First-principles data

amorphous phase of In-Ga-Zn-O with 1:1:4 cation stoichiometry, In atom (neighbours O at 2.07, 2.10, 2.10, 2.24 and 2.33 Å; nearest metal Zn at 3.06 Å; 4.61 Å from the defect) at an O vacancy (charge +1; the missing O was bonded to 2 Ga and 1 Zn; nearest metals Ga at 1.6 Å, Zn at 1.8 Å, Ga at 2.0 Å, Ga at 3.3 Å and Ga at 3.4 Å) / LAK on r2SCAN geometries (remark: not checked against measurements; a learned potential made the glass; it may ionize in a larger cell; the isotropic part lacks core polarization; this form is never the stable one in HSE06) / isotropic hyperfine interaction with the indium-115 nucleus: 297 MHz / smallest-magnitude eigenvalue of the In-115 hyperfine matrix: 292 MHz / ¹¹⁵In hyperfine coupling tensor principal component (intermediate in magnitude): 293 MHz / ¹¹⁵In A-tensor principal value (largest by absolute value): 308 MHz
free pair of neutral titanium and cesium atoms, lowest electronic state found, spin-unrestricted / scalar-relativistic CCSD(T) (remark: unlike r2SCAN's) / twice the total spin projection (2S_z) at 0.4 Å: 3
Mo (Im-3m), substitutional W (Mo site) at the 1/2⟨111⟩ dislocation of edge character, Burgers vector 1/2⟨111⟩, line along ⟨112⟩, glide plane (110), one defect per 7.7 Å of line / r2SCAN on PBEsol geometries (remark: this method missed its lab check in other metals; only the best place tried, as it's hardly bound or is repelled) / binding energy to the dislocation (positive = attractive): -0.01 eV
atomic F adsorbed on AlN(10-10), with one F on each top Al and one H on each top N, coverage 1.08 per nm² / r2SCAN+rVV10 (remark: a bond of the surface opens) / shortest adsorbate–surface F–Al distance: 1.71 Å
amorphous InGaZnO4, reaction Ga-O + H2 → Ga-H + H-O of one molecule with one Ga-O bond, at one 2.13 Å bond picked for a low transition state, with the attacked Ga bonded to 5 O, and the leaving O to 2 Zn, 1 In and 1 Ga at angles of 93°, 121° and 129° to the bond, at the transition state / r2SCAN+rVV10 (remark: a learned potential made the glass; reducing the cations instead may be far more favourable) / imaginary frequency ω<sub>i</sub> of the unstable mode in an otherwise rigid glass: 609 cm^-1 / distance of the departing oxygen atom from the attacked gallium atom: 2.86 Å / d(Ga–H) between the attacked atom and the attacking atom from the molecule: 1.88 Å / d(H_attacking–H_transferred): 0.91 Å / interatomic distance between the departing O and the migrating H: 1.35 Å
surface dissociation step NHN* + * → N<sub>2</sub>* + H* on N/Ti-terminated TiN(100) / r2SCAN+rVV10//rev-vdW-DF2 (remark: the same calculation in rev-vdW-DF2 missed its lab check; the saddle is mainly another motion than the bond's breaking) / activation barrier relative to the adsorbed reactant: 0.68 eV
hydroxylated monoclinic HfO<sub>2</sub>(-111) surface (2.3 terminal OH/nm², 2.3 bridging OH/nm²), surface Hf atom (bonded to 6 O and H, and to C of the adsorbate; 1.6 Å below the adsorbate-free surface's top heavy atom) beside intact adsorbed ZnEt2, coverage 0.76 per nm² / PBEsol ΔSCF on r2SCAN+rVV10 geometries (remark: its lab check passed, but had no case like this; its calibration, in a metal, may not carry over; less sure for a transition metal in a compound) / Hf 4f7/2 binding energy (referenced to the vacuum level of the adsorbate-free surface, calibrated to one measured line): 21.04 eV
Al(iPr)3 adsorbed on α-cristobalite SiO2(101) with 4.9 single silanols per nm², coverage 0.61 per nm², intact / r2SCAN+rVV10 / surface deformation energy: 0.20 eV / energy cost of distorting the adsorbate from its free geometry to its adsorbed geometry: 0.21 eV / interaction energy (E<sub>int</sub>) of the distorted fragments, adsorbate and surface: -1.86 eV / adsorption energy contribution from nonlocal vdW correlation: -0.52 eV
free pair of neutral strontium and gold atoms, lowest electronic state found, spin-unrestricted / scalar-relativistic r2SCAN / spin-squared expectation value ⟨S²⟩ at 2.4 Å: 0.75
amorphous Ga-Zn oxide (Ga:Zn = 5:1), Ga atom (bonded to 5 O; 3.60 Å from the defect) at an O vacancy (charge 0; the missing O was bonded to 3 Ga; nearest metals Ga at 1.4 Å, Ga at 1.5 Å, Ga at 2.1 Å, Ga at 3.2 Å and Ga at 3.3 Å) / LAK on r2SCAN geometries (remark: such values missed their lab check; a learned potential made the glass) / ⁷¹Ga quadrupole coupling C_Q (eQV_zz/h): -9.9 MHz
Ir(C2H4)Cp adsorbed on Ir(211) / r2SCAN+rVV10//rev-vdW-DF2 (remark: the same calculation in rev-vdW-DF2 missed its lab check) / formation energy E<sub>f</sub> with respect to solid iridium and gaseous CH<sub>4</sub> and H<sub>2</sub>: 5.41 eV
the reaction NH3* + I* → NH2* + HI* on Si-terminated ZrSi2(021) (axes c < a < b) / rev-vdW-DF2 / transition-state N–H bond length for the bond being broken: 1.68 Å / TS H···I distance (bond formation): 1.74 Å / magnitude of the TS imaginary frequency with the slab atoms held fixed: 407 cm^-1 / net atomic Bader charges summed over the adsorbate in the transition state: -0.70 e / zero-point vibrational energy correction to the forward reaction barrier: -0.19 eV
NH<sub>3</sub>/IrSi(011), Si-terminated, axes b < a < c / RPBE//rev-vdW-DF2 (remark: the same calculation in rev-vdW-DF2 missed its lab check) / adsorption energy ΔE<sub>ads</sub> (exothermic negative): -0.83 eV
aqueous cleavage of the Si-O bond of Si(CH=CH2)(OH)2-OSiH3 (a cluster model of a low-k film or a silane's monolayer) by OH⁻, 3 further explicit waters, etchant at 1 mol/L, associative path / PBE0-D3(BJ)/SMD//B3LYP-D4 (remark: this method missed its lab check) / Gibbs free energy of the reactant complex relative to the separated reactants at 25 °C: -12.5 kJ/mol / Gibbs energy of activation Δ‡G for TS1 measured from the isolated reactants (formation of the Si-O bond, 25 °C): 48.4 kJ/mol / Gibbs energy of the addition intermediate at 25 °C measured from the isolated reactants: 26.4 kJ/mol / ΔG of TS2 vs. separated reactants (Si–O cleavage, 25 °C): 37.1 kJ/mol / Gibbs energy ΔG of the post-reactive complex relative to the reactants at infinite separation (25 °C): -13.2 kJ/mol
layer of N adatoms on Si-terminated RhSi (011) (MnP-type, axes b < a < c), 1.58 nm² cell / RPBE//rev-vdW-DF2 (remark: not checked against measurements; the surface itself rearranges; at best metastable in rev-vdW-DF2) / adlayer formation energy per adsorbate at 13.9/nm², with gas-phase N<sub>2</sub> as the reference state: 1.18 eV
Al1 Ni1 (Pm-3m), freestanding 0.86-nm-diameter nanowire oriented along the [110] direction, 20 atoms per repeat, as Al10Ni10, 300 K, current along the wire / PBEsol on rescaled r2SCAN geometries (remark: not checked against measurements) / ballistic conductance: 5.71 G₀ / ballistic conductance per unit cross-sectional area: 0.764 ×10¹⁵ S/m² / specific ballistic conductance (G/A) divided by its bulk value: 0.741 / conductivity ratio σ/σ<sub>bulk</sub> assuming equal, constant relaxation times: 0.440
Si<sub>3</sub>N<sub>4</sub>(0001) (β phase, NH<sub>2</sub>: 6.0 nm⁻², NH: 6.0 nm⁻²), surface N atom (bonded to 2 H and Si, and to Hf of the adsorbate; donating an H bond to N; 0.1 Å below the adsorbate-free surface's top heavy atom; one of 3 alike) beside the adsorbed product of the step Hf-N-H* + SiH2Cl2 → Hf-N-SiH2Cl* + HCl (earlier: HfCl4 binds at N-H and loses Cl as HCl, then NH3 replaces the grafted group's Cl with NH2, releasing HCl (three times)), coverage 0.67 per nm² / r2SCAN+rVV10 (remark: the product may have lower forms) / shortest N–H bond length: 1.02 Å / maximum bond distance r<sub>max</sub>(N–H): 1.03 Å / r(N-Si): 1.78 Å / interatomic distance of the N-Hf bond (substrate to adsorbate): 2.29 Å / H···acceptor distance of the hydrogen bond donated to N: 2.02 Å
amorphous Al<sub>2</sub>O<sub>3</sub> with 7.2 OH per 100 Å² of surface, reaction SiH3Cl → SiH3* + Cl*, 1.11 nm² cell / ωB97M-V//r2SCAN+rVV10 (remark: r2SCAN+rVV10 missed its lab check on barriers; a lower path may exist; includes a surface proton's move; one patch of a glass that a learned potential made; the slab has a lower form) / activation barrier from the adsorbed state: 1.30 eV
gas-phase reaction IrBr2 → IrBr + Br / a collision-limit estimate on ωB97M(2)//PBE0-D3(BJ) (remark: not checked against measurements; spin-orbit coupling is treated only roughly) / maximum possible log10 k∞ at 200 °C, k∞ in s⁻¹: -20.9 / maximum possible log10 k∞ at 300 °C, k∞ in s⁻¹: -14.3 / maximum possible log10 k∞ at 400 °C, k∞ in s⁻¹: -9.7
L12 ZrPt3 (Pm-3m), r2SCAN structure / r2SCAN + Boltzmann transport with a constant mean free path (remark: this method missed its lab check; the mean Hall coefficient's sign depends on the scattering that is assumed) / ordinary R<sub>H</sub> at 295 K (low-field limit, negative if electron-like): -31.3 ×10⁻¹⁰ m³/C
the gas-phase dissociative electron attachment e⁻ + InMe(NMe3) → In(NMe3)⁻ + CH3 / B2GP-PLYP-D3(BJ)//ωB97X-D3(BJ) (remark: not checked against measurements) / thermodynamic energy threshold E<sub>thr</sub> at 0 K: 2.25 eV
pristine Ru(0001), reaction Ru(EtCp)2 → C14H17Ru* + H* (by C-H scission; Ru(EtCp)2 = bis(ethylcyclopentadienyl)ruthenium) at a full inhibitor layer of 3-hexyne (bound by hexyne → C6H9* + ½ H2; 3.2 per nm²), less one molecule per cell,, 1.57 nm² cell / optB88-vdW//r2SCAN+rVV10 (remark: not checked against measurements) / apparent activation energy relative to the separated reactants: 0.28 eV / activation barrier from the adsorbed state: 1.21 eV / transition-state destabilization by the inhibitor (positive if raised), inhibited minus uninhibited surface at their respective best sites: 1.95 eV / ΔE, separated reactants → adsorbed products: -0.35 eV
free pair of neutral bromine and hafnium atoms, lowest electronic state found, relative to the separate atoms / scalar-relativistic r2SCAN (remark: not checked against measurements) / interatomic potential energy U(r) at r = 0.35 Å: 8637.9 eV / interatomic potential energy U(r) at r = 0.4 Å: 5873.8 eV / interatomic potential energy U(r) at r = 0.45 Å: 4134.3 eV / interatomic potential energy U(r) at r = 0.5 Å: 2974.9 eV / interatomic potential energy U(r) at r = 0.6 Å: 1563.2 eV / interatomic potential energy U(r) at r = 0.7 Å: 866.4 eV
amorphous phase of In-Ga-Zn-O with 2:1:1 cation stoichiometry, O atom (bonded to 1 In, 1 Ga and 2 Zn; 2.97 Å from the defect) at an O vacancy holding two H (charge +2; as one H on metal and a hydroxyl; the missing O was bonded to 4 In; nearest metals In at 2.0 Å, In at 2.3 Å, In at 2.4 Å, In at 2.7 Å and In at 3.6 Å) / LAK on r2SCAN geometries (remark: such values missed their lab check; a learned potential made the glass) / ¹⁷O NMR quadrupolar coupling parameter C_Q: 2.82 MHz